Calculated properties

- initially bare Si0.5Ge0.5(100), with buckled dimers (p(2×2)), after adsorbing 4.9 HF per nm², reaction HF(g) → HF(surface, split or whole), lateral cell area of 1.23 nm²: RPBE//r2SCAN+rVV10 (remark: r2SCAN+rVV10 missed its lab check on metals; a rebuilt layer, which a real surface needn't reach; one random arrangement of the alloy) mean reaction energy (from zero up to this coverage) -1.80 eV, mean reaction energy (from 3.3 per nm² up to this coverage) -1.28 eV
- cluster of 4 Au atoms on Ta(110), minimum-energy piled-up or vertical arrangement: r2SCAN+rVV10 shortest Au-Au distance within the cluster 2.71 Å, shortest distance to a surface Ta atom 2.69 Å, net Bader charge on the cluster -2.25 e, net Hirshfeld spin moment on the cluster 0.0 μB, adhesion energy against the free cluster frozen in this shape (positive if bound) 12.27 eV
- Al(C2H5)2(CH3) adsorbed on Al-terminated Al3Ti(110): detailed balance with unit sticking on optB88-vdW//rev-vdW-DF2 (remark: the same calculation in rev-vdW-DF2 missed its lab check on binding energies; some starts fell apart, so it may be short-lived) log10 of the desorption rate constant in s⁻¹ (200 °C) 8.4, log10 of the desorption rate constant in s⁻¹ (300 °C) 10.2, log10 of the desorption rate constant in s⁻¹ (400 °C) 11.5
- gas-phase reaction PMe3 + HF → PMe2F + CH4: PBE0-D3(BJ) reaction enthalpy at 298 K -57.3 kJ/mol, reaction entropy at 298 K and 1 bar 10 J/(mol K)